Calculated properties

Ru3IrO8 [Cmmm] (under biaxial strain of +2% in the (010) plane, other dimensions fixed) was studied in DFT (r2SCAN) (remark: doubtful), where its maximum first-shell O–neighbour separation r_max equals 2.028 Å. Within DFT-PBE, HfNbO4 [Pmmn] (+1.5% (001) biaxial strain) is found to have a maximum first-shell O–neighbour separation r_max of 2.080 Å and an out-of-plane strain ε⊥ for the (001) orientation of -0.762 %.